Compound & Case & Theory & Remark & Result \\
\hline
Si on C's site near the interface of nitrided SiO2 on 4H-SiC(11-20) & 5.3 Å into the 4H-SiC from interface 2, at a site bonded to 4 Si, Fermi level at the VBM of 4H-SiC, against Si and graphite & HSE06 & one site in one model; not checked against measurements & formation energy (charge +2) 4.11 eV; formation energy (charge +1) 3.90 eV; formation energy (charge 0) 4.15 eV \\
Si atom adsorbed on Ru(0001) at a Si precoverage of 12.6 nm⁻² & in-plane cell area 1.59 nm² & RPBE//rev-vdW-DF2 & the same calculation in rev-vdW-DF2 missed its lab check on clean surfaces; the layer has a lower arrangement that the search missed; the search may have missed a lower arrangement of the layer & formation energy (against SiH4(g) and H2(g)) -0.58 eV \\
Al(dmap)(CH3) adsorbed on Al-terminated Ni2Al3(10-11) & dmap: 1-dimethylamino-2-propoxide & r2SCAN+rVV10//rev-vdW-DF2 & the same calculation in rev-vdW-DF2 missed its lab check & formation energy (against Al(s), CH4(g), H2O(g), NH3(g) and H2(g)) 2.54 eV \\
CH2C(CH)NCCHN adsorbed on Co/Si-terminated CoSi2(110) & - & optB88-vdW//rev-vdW-DF2 & the same calculation in rev-vdW-DF2 missed its lab check & formation energy (against CH4(g), NH3(g) and H2(g)) 6.27 eV \\
Me-amd adsorbed on Al/Cu-terminated η2-CuAl(001) (axes b < c < a) & Me-amd: N,N'-dimethylacetamidinate & optB88-vdW//rev-vdW-DF2 & the same calculation in rev-vdW-DF2 missed its lab check & formation energy (against CH4(g), NH3(g) and H2(g)) 1.89 eV \\
CH$_2$CHCH$_2$ on the Al/Co-terminated (110) surface of CoAl at an initial AlCl coverage of 6.6 nm⁻² & in-plane cell area 0.91 nm² & r2SCAN+rVV10//rev-vdW-DF2 & the same calculation in rev-vdW-DF2 missed its lab check on clean surfaces; an adsorbed state may be short-lived; the slab's lower magnetic state isn't used & formation energy (against CH4(g) and H2(g)) 3.75 eV; change in adsorption energy from the clean surface (positive if weaker) 1.61 eV \\
SiI$_3$N(C(CH$_3$)(NCH$_3$))(CH$_3$) adsorbate on the Ni/Si-terminated NiSi (010) facet (Miller indices for b < a < c) & - & RPBE//rev-vdW-DF2 & the same calculation in rev-vdW-DF2 missed its lab check; a lower, chelated state may have been missed; may include a sideways shift of the top layer, which this method favours & formation energy (against CH4(g), NH3(g), SiH4(g), HI(g) and H2(g)) 3.18 eV \\
a Ga vacancy near the interface of Si3N4 on the polar faces of Al0.25Ga0.75N & 3.2 Å into the Al0.25Ga0.75N from interface 1, the metal face, (0001), of Al0.25Ga0.75N against Si3N4, at a site bonded to 4 N, Fermi level at the VBM of Al0.25Ga0.75N, against α-Ga & HISS & one site in one model; the defect moves or rebonds away from this site; a hybrid's energy for a metal is a doubtful reference; not checked against measurements & formation energy (charge +4) 3.17 eV; formation energy (charge +3) 3.78 eV \\
RuH on the mixed aluminum/ruthenium-terminated RuAl (110) surface & - & r2SCAN+rVV10//rev-vdW-DF2 & the same calculation in rev-vdW-DF2 missed its lab check; the slab's lower magnetic state isn't used & formation energy (against Ru(s) and H2(g)) 1.18 eV \\
W substituting for Hf near the interface of amorphous HfO$_2$ on single-layer WS$_2$ & 2.8 Å into the amorphous HfO2 from interface 1, at a site bonded to 6 O, Fermi level at the VBM of monolayer WS2, against bcc W and hcp Hf & r2SCAN+rVV10 & one site in one model; not converged with the cell's size; not checked against measurements & formation energy (charge +2) 1.99 eV; formation energy (charge +1) 3.82 eV \\
interstitial Cl in amorphous In-Zn-O with an In/Zn atomic ratio of 2/1 & site where the -1 charge state is a chloride anion, Cl coordinated to one Zn at 2.40 Å and two In at 2.62 and 2.68 Å, E$_F$ at the conduction band edge, with respect to 1/2 Cl$_2$ & r2SCAN & a learned potential made the glass; not checked against measurements; one site in one model; includes a lasting rearrangement of the glass & formation energy (charge -1) -0.69 eV \\
interstitial Cl in amorphous In-Zn-O with an In/Zn atomic ratio of 1/2 & where at net charge -1 it sits as a chloride ion forming 2.33 Å, 2.51 Å and 2.66 Å Cl–Zn bonds, electron chemical potential at the CBM, referred to (1/2)Cl$_2$ & HISS & a learned potential made the glass; not checked against measurements; one site in one model; includes a lasting rearrangement of the glass & formation energy (charge -1) -1.71 eV \\
SiH2CH3 adsorbed on Si-terminated PtSi(011) (axes b < a < c) precovered with 4.4 PF3 per nm² & in-plane cell area 1.58 nm² & rev-vdW-DF2 & this method missed its lab check on clean surfaces; the layer rearranges into a lower form than its reference; the search may have missed a lower arrangement of the layer & formation energy (against CH4(g), SiH4(g) and H2(g)) 0.12 eV; change in adsorption energy from the clean surface (positive if weaker) 0.90 eV \\
single H atom on CoSi(100) terminated by both Co and Si, bearing 1.9 C5H5 per nm² & in-plane cell area 1.56 nm² & rev-vdW-DF2 & this method missed its lab check on clean surfaces & formation energy (against H2(g)) -0.25 eV \\
interstitial chlorine in amorphous indium gallium zinc oxide (In:Ga:Zn = 2:1:1) & site where the -1 charge state is a chloride anion, Cl coordinated to one Zn at 2.30 Å and two In at 2.74 and 2.85 Å, E$_F$ at the conduction band edge, with respect to 1/2 Cl$_2$ & r2SCAN & a learned potential made the glass; not checked against measurements; one site in one model; includes a lasting rearrangement of the glass & formation energy (charge -1) -1.61 eV \\
CH$_2$CHCO/Ni(111) & - & RPBE//rev-vdW-DF2 & the same calculation in rev-vdW-DF2 missed its lab check & formation energy (against CH4(g), H2O(g) and H2(g)) 4.79 eV \\
HfCp2(NH) adsorbed on Hf/N-terminated HfN(100) & - & RPBE//rev-vdW-DF2 & the same calculation in rev-vdW-DF2 missed its lab check; an adsorbate's ring lies on the surface, and has nearly left its metal & formation energy (against Hf(s), CH4(g), NH3(g) and H2(g)) 10.85 eV \\
interstitial Ga near the a-Al$_2$O$_3$/a-InGaZn$_4$O$_7$ interface & 0.2 Å into the amorphous Al2O3 from interface 1, bonded to 4 O at charge +3, bonded to 3 O + 2 Zn at charge +1, Fermi level at the VBM of amorphous InGaZn4O7, against α-Ga & r2SCAN & one site in one model; not converged with the cell's size; not checked against measurements & formation energy (charge +2) -1.90 eV \\
adsorbed NH$_2$ on Ir(111) with preadsorbed Cl at 7.8 atoms/nm² & in-plane cell area 1.03 nm² & optB88-vdW//rev-vdW-DF2 & the same calculation in rev-vdW-DF2 missed its lab check on clean surfaces; the layer rearranges into a higher form than its reference, and a lower one may exist; the search may have missed a lower arrangement of the layer & formation energy (against NH3(g) and H2(g)) 0.00 eV; change in adsorption energy from the clean surface (positive if weaker) 0.48 eV \\
near-interfacial V_O in an amorphous La$_2$O$_3$/SiO$_2$ bilayer, both layers amorphous & depth 2.2 Å in a-La$_2$O$_3$ from interface 2, site with 4 La bonds, Fermi level at the a-La$_2$O$_3$ valence-band maximum, referenced to O$_2$ molecules & r2SCAN & one site in one model; not converged with the cell's size; a lower structure may be missing; not checked against measurements & formation energy (charge +2) 0.15 eV \\
CHCHCHCHCC/Rh(100) & - & rev-vdW-DF2 & this method missed its lab check & formation energy (against CH4(g) and H2(g)) 5.17 eV \\
SiFN(CH$_3$)$_2$–TiSi$_2$(131) adsorption system (Strukturbericht C54 substrate, Si/Ti termination, Miller indices in the a < b < c setting) & - & r2SCAN+rVV10//rev-vdW-DF2 & the same calculation in rev-vdW-DF2 missed its lab check & formation energy (against CH4(g), NH3(g), SiH4(g), HF(g) and H2(g)) -1.60 eV \\
cyclo[CH(SiH)CHCHCHCH] adsorbate on the Si-terminated (110) surface of Mo$_5$Si$_3$ & - & optB88-vdW//rev-vdW-DF2 & the same calculation in rev-vdW-DF2 missed its lab check & formation energy (against SiH4(g), CH4(g) and H2(g)) 4.43 eV \\
SiIN(CH$_3$)$_2$ on the mixed silicon/titanium-terminated Ti$_5$Si$_3$ (0001) surface & - & RPBE//rev-vdW-DF2 & the same calculation in rev-vdW-DF2 missed its lab check; the program warned about an electronic state & formation energy (against CH4(g), NH3(g), SiH4(g), HI(g) and H2(g)) -0.02 eV \\